According to PET-OMAD-S (machine-learned potential), Al4NP3 (R3m, no. 160) has a ΔEf of -0.56 eV per atom.